| compound | symmetry | theory | result |
|---|---|---|---|
| rhombohedral Br6 Co1 K2 | R-3m | r2SCAN+U+rVV10 | mean atoms-in-molecules (AIM) basin volume for K 21.5 Å3; mean atoms-in-molecules (AIM) basin volume for Co 10.0 Å3; mean atoms-in-molecules (AIM) basin volume for Br 33.6 Å3 |
| Sr3AgZn3 | C2/m | r2SCAN meta-GGA | mean atoms-in-molecules (AIM) basin volume for Sr 23.2 Å3; mean atoms-in-molecules (AIM) basin volume for Ag 30.4 Å3; mean atoms-in-molecules (AIM) basin volume for Zn 32.9 Å3 |
| monoclinic Cs1 Pt1 Te3 Y1 | P2_1/m | r2SCAN+rVV10 | mean atoms-in-molecules (AIM) basin volume for Cs 39.9 Å3; mean atoms-in-molecules (AIM) basin volume for Y 16.3 Å3; mean atoms-in-molecules (AIM) basin volume for Pt 23.5 Å3; mean atoms-in-molecules (AIM) basin volume for Te 41.8 Å3 |
| monoclinic Ca1 Co1 La2 O6 | P2_1/c | r2SCAN+U | mean atoms-in-molecules (AIM) basin volume for Ca 10.3 Å3; mean atoms-in-molecules (AIM) basin volume for La 18.1 Å3; mean atoms-in-molecules (AIM) basin volume for Co 6.7 Å3; mean atoms-in-molecules (AIM) basin volume for O 12.6 Å3 |
| rhombohedral Hf2 Mn9 Nb1 | R-3m | r2SCAN meta-GGA | mean atoms-in-molecules (AIM) basin volume for Hf 15.4 Å3; mean atoms-in-molecules (AIM) basin volume for Nb 18.2 Å3; mean atoms-in-molecules (AIM) basin volume for Mn 14.8 Å3 |
| rhombohedral Ga3 Mn1 Ni4 | R-3m | r2SCAN meta-GGA | mean atoms-in-molecules (AIM) basin volume for Mn 10.6 Å3; mean atoms-in-molecules (AIM) basin volume for Ni 12.3 Å3; mean atoms-in-molecules (AIM) basin volume for Ga 12.0 Å3 |
| LaNi2Al10 | Cmcm | r2SCAN meta-GGA | mean atoms-in-molecules (AIM) basin volume for La 21.3 Å3; mean atoms-in-molecules (AIM) basin volume for Ni 21.0 Å3; mean atoms-in-molecules (AIM) basin volume for Al 14.5 Å3 |
| La7SbAs5 | Cmcm | r2SCAN+rVV10 | mean atoms-in-molecules (AIM) basin volume for La 25.5 Å3; mean atoms-in-molecules (AIM) basin volume for Sb 48.4 Å3; mean atoms-in-molecules (AIM) basin volume for As 35.5 Å3 |